DFT results

MnCr in P4/nmm, 2 + 2 superlattice by BEEF-vdW => calculated band gap 0.00 eV
NbMo$_{5}$ in C2/m by PET-OMat-S (machine-learned potential) => cell volume per atom 16.2 A^3/atom
WMoRh2 in P4/mmm by DFT-PBEsol => formation energy from the elements -0.19 eV atom⁻¹
TiMnCo$_{4}$Sn$_{2}$ in P4/mmm, 1 + 1 superlattice by DFT-PBEsol => mass density 9.040 g/cm³, average nearest-neighbor distance 2.580 Å, cell length a 4.223 Å, c 5.934 Å, avg. distance from Mn to its 8 NNs 2.581 Å, avg. distance from Ti to its 8 NNs 2.579 Å
Ag$_{2}$Sb$_{2}$TeSe in Pmc2$_{1}$, 1 + 1 superlattice by MS-PBEl (remark: doubtful: it includes the strain energy of another functional's geometry) => formation energy from the elements -0.05 eV atom⁻¹
CoNiSi in Pnma by MS1 => calculated band gap 0.00 eV
LuAgTe$_{2}$ in P$\bar{3}$m1 by DFT-HSE06 => cell volume per atom 28.2 A^3/atom
CoRhIn4 in Pmmm, 1 + 1 superlattice by DFT-PBEsol => DOS within ~0.4 eV of E$_{F}$ 0.587 states/eV per atom